{"formula": "diamond cubic Si", "sg": "Fd-3m", "case": "interstitial iron, charge 0, spin 1, about Td symmetry, nucleus: Si with 4 Si at 2.34 to 2.36 Å, 4.74 Å from the atom with the most spin, mean of 4 alike", "xc": "PBEsol on HSE06 geometries", "remark": "the isotropic part lacks core polarization", "Si-29 contact hyperfine constant [MHz]": 4.00, "A_dip(²⁹Si) (A∥ = A_iso + 2A_dip) [MHz]": -0.42}
{"formula": "4H-SiC", "sg": "P63mc", "case": "Ni on Si's site, 4H polytype, charge -2, spin 1, on the hexagonal site of Si, about C3v symmetry, nucleus: Si with 4 C at 1.82 to 1.91 Å, 3.1 Å from the atom with the most spin, mean of 3 alike", "xc": "DD-PBE0 on HSE06 geometries", "remark": "the isotropic part lacks core polarization", "Si-29 contact hyperfine constant [MHz]": 3.93, "A_dip(²⁹Si) (A∥ = A_iso + 2A_dip) [MHz]": -0.63}
{"formula": "low quartz (SiO2)", "case": "nitrogen replacing oxygen adjacent to nitrogen replacing oxygen, charge +1, spin 1/2, about C1 symmetry, nucleus: Si with 3 O at 1.58 to 1.61 Å and 1 N at 1.81 Å, 1.81 Å from the atom with the most spin", "xc": "r2SCAN on HSE06 geometries", "remark": "the isotropic part lacks core polarization", "Si-29 contact hyperfine constant [MHz]": 14.6, "A_dip(²⁹Si) (A∥ = A_iso + 2A_dip) [MHz]": -0.64}